Calculated properties

* isolated neutral Mg–Rh atom pair, lowest electronic state found, relative to the separate atoms: scalar-relativistic PBE0 (remark: not checked against measurements) interaction energy (0.5 Å apart) 1041.1 eV, interaction energy (0.6 Å apart) 587.4 eV, interaction energy (0.7 Å apart) 354.5 eV, interaction energy (0.8 Å apart) 222.1 eV, interaction energy (0.9 Å apart) 141.4 eV, interaction energy (1 Å apart) 89.67 eV
* an isolated pair of neutral Zn and Nb atoms, lowest electronic state found, relative to the separate atoms: scalar-relativistic LDA (remark: not checked against measurements) interaction energy (0.7 Å apart) 571.5 eV, interaction energy (0.8 Å apart) 332.0 eV, interaction energy (0.9 Å apart) 203.1 eV, interaction energy (1 Å apart) 128.1 eV, interaction energy (1.1 Å apart) 81.90 eV, interaction energy (1.2 Å apart) 52.70 eV
* isolated neutral As–Kr atom pair, lowest electronic state found, relative to the separate atoms: scalar-relativistic r2SCAN (remark: not checked against measurements) interaction energy (0.3 Å apart) 7704.2 eV, interaction energy (0.35 Å apart) 5169.4 eV, interaction energy (0.4 Å apart) 3616.0 eV, interaction energy (0.45 Å apart) 2578.5 eV, interaction energy (0.5 Å apart) 1891.3 eV, interaction energy (0.6 Å apart) 1078.5 eV
* isolated neutral Sc–Tl atom pair, lowest electronic state found, relative to the separate atoms: scalar-relativistic PBE0 (remark: not checked against measurements; lacks spin-orbit coupling, which matters here) interaction energy (1 Å apart) 181.5 eV, interaction energy (1.1 Å apart) 120.5 eV, interaction energy (1.2 Å apart) 81.44 eV, interaction energy (1.3 Å apart) 55.64 eV, interaction energy (1.4 Å apart) 38.20 eV, interaction energy (1.5 Å apart) 26.34 eV
* an isolated pair of neutral Se and Y atoms, lowest electronic state found, relative to the separate atoms: scalar-relativistic LDA (remark: not checked against measurements) interaction energy (2.2 Å apart) -5.591 eV
* isolated neutral Co–W atom pair, lowest electronic state found, relative to the separate atoms: scalar-relativistic Hartree-Fock (remark: not checked against measurements; lacks spin-orbit coupling, which matters here) interaction energy (1.6 Å apart) 12.55 eV, interaction energy (1.8 Å apart) 6.540 eV, interaction energy (2 Å apart) 3.198 eV
* an isolated pair of neutral Cr and Ge atoms, lowest electronic state found, relative to the separate atoms: scalar-relativistic LDA (remark: not checked against measurements) interaction energy (0.25 Å apart) 8190.1 eV, interaction energy (0.3 Å apart) 5313.9 eV, interaction energy (0.35 Å apart) 3651.1 eV, interaction energy (0.4 Å apart) 2545.6 eV, interaction energy (0.45 Å apart) 1757.2 eV, interaction energy (0.5 Å apart) 1243.5 eV
* isolated neutral Li–Y atom pair, lowest electronic state found, relative to the separate atoms: scalar-relativistic MP2 (remark: not checked against measurements) interaction energy (0.35 Å apart) 753.5 eV, interaction energy (0.4 Å apart) 548.3 eV, interaction energy (0.45 Å apart) 403.2 eV, interaction energy (0.5 Å apart) 301.2 eV, interaction energy (0.6 Å apart) 177.2 eV, interaction energy (0.7 Å apart) 111.4 eV
* an isolated pair of neutral He and Cu atoms, lowest electronic state found, relative to the separate atoms: scalar-relativistic LDA (remark: not checked against measurements) interaction energy (0.6 Å apart) 69.41 eV, interaction energy (0.7 Å apart) 40.52 eV, interaction energy (0.8 Å apart) 23.63 eV, interaction energy (0.9 Å apart) 13.65 eV, interaction energy (1 Å apart) 7.811 eV, interaction energy (1.1 Å apart) 4.441 eV
* an isolated pair of neutral Zn and Tc atoms, lowest electronic state found, relative to the separate atoms: scalar-relativistic CCSD(T) (remark: not checked against measurements) interaction energy (0.7 Å apart) 585.0 eV, interaction energy (0.8 Å apart) 343.3 eV, interaction energy (0.9 Å apart) 211.6 eV, interaction energy (1 Å apart) 134.2 eV, interaction energy (1.1 Å apart) 86.23 eV, interaction energy (1.2 Å apart) 55.96 eV
* an isolated pair of neutral H and As atoms, lowest electronic state found, relative to the separate atoms: scalar-relativistic ωB97M-V (remark: not checked against measurements) interaction energy (0.6 Å apart) 45.80 eV, interaction energy (0.7 Å apart) 26.87 eV, interaction energy (0.8 Å apart) 15.08 eV, interaction energy (0.9 Å apart) 7.702 eV, interaction energy (1 Å apart) 3.109 eV, interaction energy (1.1 Å apart) 0.296 eV
* isolated neutral Ne–Cs atom pair, lowest electronic state found, relative to the separate atoms: scalar-relativistic PBE0 (remark: not checked against measurements; the basis may hold a barely bound electron too tightly) interaction energy (0.35 Å apart) 2776.4 eV
* isolated neutral Sr–Hg atom pair, lowest electronic state found, relative to the separate atoms: scalar-relativistic r2SCAN (remark: not checked against measurements) interaction energy (2.4 Å apart) 1.966 eV, interaction energy (2.6 Å apart) 1.074 eV, interaction energy (2.8 Å apart) 0.474 eV, interaction energy (3 Å apart) 0.148 eV, interaction energy (3.25 Å apart) -0.044 eV, interaction energy (3.5 Å apart) -0.113 eV
* an isolated pair of neutral C and Br atoms, lowest electronic state found, relative to the separate atoms: scalar-relativistic ωB97M-V (remark: not checked against measurements) interaction energy (0.9 Å apart) 63.39 eV, interaction energy (1 Å apart) 37.13 eV, interaction energy (1.1 Å apart) 20.55 eV, interaction energy (1.2 Å apart) 10.29 eV, interaction energy (1.3 Å apart) 4.078 eV, interaction energy (1.4 Å apart) 0.399 eV
* isolated neutral Na–I atom pair, lowest electronic state found, relative to the separate atoms: scalar-relativistic LDA (remark: not checked against measurements) interaction energy (0.2 Å apart) 10315.1 eV, interaction energy (0.25 Å apart) 6356.2 eV, interaction energy (0.3 Å apart) 4221.3 eV, interaction energy (0.35 Å apart) 2944.1 eV, interaction energy (0.4 Å apart) 2092.4 eV, interaction energy (0.45 Å apart) 1510.4 eV
* isolated neutral Ni–Te atom pair, lowest electronic state found, relative to the separate atoms: scalar-relativistic Hartree-Fock (remark: not checked against measurements) interaction energy (0.3 Å apart) 8993.8 eV, interaction energy (0.35 Å apart) 6052.2 eV, interaction energy (0.4 Å apart) 4242.4 eV, interaction energy (0.45 Å apart) 3037.2 eV, interaction energy (0.5 Å apart) 2163.6 eV, interaction energy (0.6 Å apart) 1161.3 eV
* isolated neutral Br–Nb atom pair, lowest electronic state found, relative to the separate atoms: scalar-relativistic MP2 (remark: not checked against measurements) interaction energy (0.9 Å apart) 275.5 eV, interaction energy (1 Å apart) 179.6 eV, interaction energy (1.1 Å apart) 117.4 eV, interaction energy (1.2 Å apart) 77.66 eV, interaction energy (1.3 Å apart) 50.45 eV, interaction energy (1.4 Å apart) 31.71 eV
* isolated neutral Al–Au atom pair, lowest electronic state found, relative to the separate atoms: scalar-relativistic r2SCAN (remark: not checked against measurements) interaction energy (2 Å apart) -2.742 eV
* isolated neutral Ne–Re atom pair, lowest electronic state found, relative to the separate atoms: scalar-relativistic LDA (remark: not checked against measurements; lacks spin-orbit coupling, which matters here) interaction energy (0.9 Å apart) 121.9 eV, interaction energy (1 Å apart) 77.39 eV, interaction energy (1.1 Å apart) 49.53 eV, interaction energy (1.2 Å apart) 31.92 eV, interaction energy (1.3 Å apart) 20.44 eV, interaction energy (1.4 Å apart) 13.10 eV
* an isolated pair of neutral B and Tl atoms, lowest electronic state found, relative to the separate atoms: scalar-relativistic ωB97M-V (remark: not checked against measurements; lacks spin-orbit coupling, which matters here) interaction energy (0.8 Å apart) 137.4 eV, interaction energy (0.9 Å apart) 84.95 eV, interaction energy (1 Å apart) 53.80 eV, interaction energy (1.1 Å apart) 34.58 eV, interaction energy (1.2 Å apart) 22.29 eV, interaction energy (1.3 Å apart) 14.22 eV
* isolated neutral Ge–Se atom pair, lowest electronic state found, relative to the separate atoms: scalar-relativistic r2SCAN (remark: not checked against measurements) interaction energy (2 Å apart) -4.965 eV
* isolated neutral Be–B atom pair, lowest electronic state found, relative to the separate atoms: scalar-relativistic PBE0 (remark: not checked against measurements) interaction energy (0.6 Å apart) 46.98 eV, interaction energy (0.7 Å apart) 31.81 eV, interaction energy (0.8 Å apart) 22.28 eV, interaction energy (0.9 Å apart) 15.46 eV, interaction energy (1 Å apart) 10.40 eV, interaction energy (1.1 Å apart) 6.579 eV
* isolated neutral Al–Co atom pair, lowest electronic state found, relative to the separate atoms: scalar-relativistic PBE0 (remark: not checked against measurements) interaction energy (0.15 Å apart) 11778.3 eV, interaction energy (0.2 Å apart) 6739.2 eV, interaction energy (0.25 Å apart) 4303.6 eV, interaction energy (0.3 Å apart) 2824.6 eV, interaction energy (0.35 Å apart) 1900.6 eV, interaction energy (0.4 Å apart) 1323.2 eV
* isolated neutral Ti–Cd atom pair, lowest electronic state found, relative to the separate atoms: scalar-relativistic LDA (remark: not checked against measurements; the basis may hold a barely bound electron too tightly) interaction energy (0.25 Å apart) 10787.7 eV
* isolated neutral Zn–Mo atom pair, lowest electronic state found, relative to the separate atoms: scalar-relativistic r2SCAN (remark: not checked against measurements) interaction energy (0.3 Å apart) 8050.0 eV, interaction energy (0.35 Å apart) 5419.6 eV, interaction energy (0.4 Å apart) 3753.7 eV, interaction energy (0.45 Å apart) 2679.1 eV, interaction energy (0.5 Å apart) 1973.0 eV, interaction energy (0.6 Å apart) 1057.6 eV
* isolated neutral He–W atom pair, lowest electronic state found, relative to the separate atoms: scalar-relativistic LDA (remark: not checked against measurements) interaction energy (0.35 Å apart) 672.0 eV, interaction energy (0.4 Å apart) 474.9 eV, interaction energy (0.45 Å apart) 342.5 eV, interaction energy (0.5 Å apart) 250.8 eV
* isolated neutral S–Sb atom pair, lowest electronic state found, relative to the separate atoms: scalar-relativistic r2SCAN (remark: not checked against measurements) interaction energy (0.25 Å apart) 8598.2 eV, interaction energy (0.3 Å apart) 5743.3 eV, interaction energy (0.35 Å apart) 3940.1 eV, interaction energy (0.4 Å apart) 2765.0 eV, interaction energy (0.45 Å apart) 2002.7 eV, interaction energy (0.5 Å apart) 1493.5 eV
* isolated neutral C–Cl atom pair, lowest electronic state found, relative to the separate atoms: scalar-relativistic ωB97M-V (remark: not checked against measurements) interaction energy (0.8 Å apart) 67.77 eV, interaction energy (0.9 Å apart) 37.61 eV, interaction energy (1 Å apart) 19.30 eV, interaction energy (1.1 Å apart) 8.492 eV, interaction energy (1.2 Å apart) 2.263 eV, interaction energy (1.3 Å apart) -1.220 eV
* isolated neutral Ar–Ni atom pair, lowest electronic state found, relative to the separate atoms: scalar-relativistic Hartree-Fock (remark: not checked against measurements) interaction energy (1.1 Å apart) 46.57 eV, interaction energy (1.2 Å apart) 32.12 eV, interaction energy (1.3 Å apart) 22.56 eV, interaction energy (1.4 Å apart) 16.11 eV, interaction energy (1.5 Å apart) 11.28 eV, interaction energy (1.6 Å apart) 8.111 eV
* isolated neutral Li–Tc atom pair, lowest electronic state found, relative to the separate atoms: scalar-relativistic MP2 (remark: not checked against measurements) interaction energy (0.8 Å apart) 63.49 eV, interaction energy (0.9 Å apart) 39.48 eV, interaction energy (1 Å apart) 24.54 eV, interaction energy (1.1 Å apart) 15.38 eV, interaction energy (1.2 Å apart) 9.887 eV, interaction energy (1.3 Å apart) 6.650 eV
* an isolated pair of neutral Cl and I atoms, lowest electronic state found, relative to the separate atoms: scalar-relativistic ωB97M-V (remark: not checked against measurements) interaction energy (0.25 Å apart) 9368.9 eV, interaction energy (0.3 Å apart) 6238.6 eV, interaction energy (0.35 Å apart) 4215.4 eV, interaction energy (0.4 Å apart) 2960.5 eV, interaction energy (0.45 Å apart) 2154.7 eV, interaction energy (0.5 Å apart) 1618.8 eV
* isolated neutral Be–Zr atom pair, lowest electronic state found, relative to the separate atoms: scalar-relativistic ωB97M-V (remark: not checked against measurements) interaction energy (0.1 Å apart) 10963.4 eV, interaction energy (0.125 Å apart) 7564.4 eV, interaction energy (0.15 Å apart) 5465.1 eV, interaction energy (0.2 Å apart) 3174.2 eV, interaction energy (0.25 Å apart) 2056.7 eV, interaction energy (0.3 Å apart) 1417.7 eV